Q: What does TASK give for a Ge vacancy near the interface of SiO2 on Si0.5Ge0.5(001) strained to Si (9.0 Å into the Si0.5Ge0.5 from interface 2, at a site bonded to 2 Ge + 2 Si) (remark: one site in one model; shallow levels aren't counted; a nearby site is lower; a lower state of another sort isn't counted)?
A: The equilibrium trap charge state with the Fermi level at E_v of Si0.5Ge0.5 is 0.00 e and the stable charge q at the Si0.5Ge0.5 conduction-band edge Fermi level position is -2 e.